Crystal, Method, Remark, Shortest bond from adsorbate Si to surface Hf [Å], Shortest bond from adsorbate H to surface Hf [Å], Longest F-Si bond length within the adsorbate [Å], Longest Si-H bond length within the adsorbate [Å]
"surface-bound SiH2F2 on (210)-oriented HfSi (silicon termination, axial lengths b < c < a)", rev-vdW-DF2, "some starts fell apart, so it may be short-lived", 2.77, 1.97, 1.62, 1.64